{"formula": "Sn–Zr–Al–In–O glass (16.5 at.% Sn, 8.4 at.% Zr, 6 at.% Al, 4.2 at.% In and 65 at.% O)", "xc": "r2SCAN with HSE06's shift", "remark": "a learned potential made the glass", "computed Tauc gap [eV]": 3.402, "refractive index at 633 nm": 2.028}
{"formula": "B–Si–O–N glass (20.3 at.% B, 19.5 at.% Si, 42.2 at.% O and 18.1 at.% N)", "xc": "r2SCAN+rVV10", "remark": "a learned potential made the glass", "phonon heat capacity Cv(100 K) in the harmonic approximation [J g⁻¹ K⁻¹]": 0.252, "phonon heat capacity Cv(150 K) in the harmonic approximation [J g⁻¹ K⁻¹]": 0.406, "phonon heat capacity Cv(200 K) in the harmonic approximation [J g⁻¹ K⁻¹]": 0.546, "phonon heat capacity Cv(250 K) in the harmonic approximation [J g⁻¹ K⁻¹]": 0.671, "phonon heat capacity Cv(300 K) in the harmonic approximation [J g⁻¹ K⁻¹]": 0.780, "phonon heat capacity Cv(400 K) in the harmonic approximation [J g⁻¹ K⁻¹]": 0.955}
{"formula": "amorphous Ta56Nb44 oxide", "xc": "r2SCAN+rVV10", "remark": "a learned potential made the glass", "gravimetric density [g cm⁻³]": 5.855, "E [GPa]": 78.641, "average cation coordination number": 5.548, "average bond length d_avg [Å]": 1.958, "formation energy per atom [eV/atom]": -2.942}
{"formula": "amorphous C64Si22N14 at 2.626 g/cm³", "xc": "r2SCAN+rVV10", "remark": "a learned potential made the glass; this method failed its lab check; its conductivities tend to be low", "κAF(100 K) [W m-1 K-1]": 0.463, "κAF(150 K) [W m-1 K-1]": 0.776, "κAF(200 K) [W m-1 K-1]": 1.03, "κAF(250 K) [W m-1 K-1]": 1.23, "κAF(400 K) [W m-1 K-1]": 1.59, "κAF(500 K) [W m-1 K-1]": 1.72}